Compound & Space group & System & Functional & Remark & Isotropic part of the ²⁵Mg hyperfine tensor [MHz] & Axial component b of the ²⁵Mg hyperfine tensor (A∥ = A_iso + 2b) [MHz] \\
\hline
cubic MgO (magnesium monoxide) & Fm-3m & germanium-on-magnesium substitution, charge +1, spin 1/2, about Oh symmetry, nucleus: Mg with 6 O at 2.07 to 2.13 Å, 3.01 Å from the atom with the most spin, mean of 12 alike & r2SCAN on HSE06 geometries & this charge is never the stable one; the isotropic part lacks core polarization & 0.41 & -0.08 \\